Calculated properties

Ni4Cu4Zn [I4/mmm]
functional: DFT (r2SCAN)
a: 7.466 Å
lattice parameter c: 3.578 Å
density: 9.230 g/cm^3
average nearest-neighbor distance ⟨dNN⟩: 2.452 Å
minimum nearest-neighbour distance: 2.411 Å

Eu₅Bi₃ [P6₃/mcm, No. 193], Sc incorporated on the Eu sublattice (8-fold site), 1/20 substitution
functional: DFT-PBEsol
a: 9.370 Å
lattice parameter c: 6.827 Å
average bond length at the dopant site (8 nearest neighbors): 3.283 Å
volume change per atom: -1.912 %

BaCa2Mg2In2 [R-3m]
functional: DFT (r2SCAN)
a: 5.138 Å
lattice parameter c: 30.44 Å

rutile TiO₂ [P4₂/mnm, No. 136], Y incorporated on the Ti sublattice, 1/8 substitution
functional: DFT-PBEsol
a: 4.671 Å
lattice parameter c: 3.014 Å
average bond length at the dopant site (6 nearest neighbors): 2.196 Å
volume change per atom: 6.090 %

Cd3S2Se [R3], Cl substituting for Se (site 2 of 2), 1 in 4
functional: DFT (r2SCAN)
a: 7.345 Å
lattice parameter c: 20.78 Å
average bond length at the dopant site (4 nearest neighbors): 2.788 Å
volume change per atom: 1.497 %

AuCu₂Zn [F222, No. 22]
functional: DFT (r2SCAN)
a: 5.352 Å
b: 5.359 Å
lattice parameter c: 7.548 Å
density: 11.95 g/cm^3
average nearest-neighbor distance ⟨dNN⟩: 2.673 Å
average nearest-neighbor distance around Zn (CN = 12): 2.675 Å

ZrS₃ [P2₁/m, No. 11], Ni incorporated on the Zr sublattice, 1/8 substitution
functional: r²SCAN+rVV10
a: 5.119 Å
b: 3.627 Å
lattice parameter c: 9.078 Å
average bond length at the dopant site (8 nearest neighbors): 2.619 Å
volume change per atom: -0.111 %

T′-La₂CuO₄ [I4/mmm, No. 139], As incorporated on the O sublattice (6-fold site), 1/20 substitution
functional: DFT (r2SCAN)
a: 4.069 Å
lattice parameter c: 12.89 Å
average bond length at the dopant site (2 nearest neighbors): 2.193 Å
volume change per atom: 6.075 %